{"compound": "3C-SiC", "system": "H(i)-V(Si) complex, 3C polytype, charge -1, spin 1, about C3v symmetry, nucleus: Si with 4 C at 1.88 to 1.89 Å, 4.65 Å from the atom with the most spin, mean of 6 alike", "method": "HSE06", "spin-up minus spin-down electron count in the atom's Voronoi cell [electrons]": 0.004, "p-projected spin magnetization within the atom's PAW sphere [electrons]": 0.002, "d contribution to the site's PAW-sphere spin magnetisation [electrons]": 0.001}
{"compound": "monoclinic HfO2", "space_group": "P21/c", "system": "interstitial H next to interstitial N, charge -1, spin 1/2, about C1 symmetry, nucleus: Hf with 7 O at 2.05 to 2.33 Å and 1 N at 2.28 Å, 2.28 Å from the atom with the most spin", "method": "DD-PBE0 on HSE06 geometries", "remark": "this charge is never the stable one", "spin-up minus spin-down electron count in the atom's Voronoi cell [electrons]": 0.006}
{"compound": "diamond cubic Si", "system": "Cd(Si), charge +1, spin 3/2, about Td symmetry, nucleus: Si with 4 Si at 2.35 to 2.36 Å, 5.97 Å from the atom with the most spin, mean of 12 alike", "method": "DD-PBE0 on HSE06 geometries", "spin-up minus spin-down electron count in the atom's Voronoi cell [electrons]": 0.035}
{"compound": "low quartz (SiO2)", "system": "C(O), charge +1, spin 1/2, about C1 symmetry, nucleus: Si with 3 O at 1.61 to 1.64 Å and 1 C at 1.85 Å, 1.85 Å from the atom with the most spin", "method": "HSE06", "remark": "this charge is never the stable one", "spin-up minus spin-down electron count in the atom's Voronoi cell [electrons]": 0.026, "site-projected net spin of s character (PAW sphere) [electrons]": -0.004, "p-projected spin magnetization within the atom's PAW sphere [electrons]": -0.002, "d contribution to the site's PAW-sphere spin magnetisation [electrons]": 0.009}
{"compound": "beta-Si3N4", "space_group": "P63/m", "system": "Fe(Si), charge -1, spin 5/2, about Cs symmetry, nucleus: Si with 4 N at 1.68 to 1.74 Å, 3.07 Å from the atom with the most spin", "method": "DD-PBE0 on HSE06 geometries", "spin-up minus spin-down electron count in the atom's Voronoi cell [electrons]": 0.013}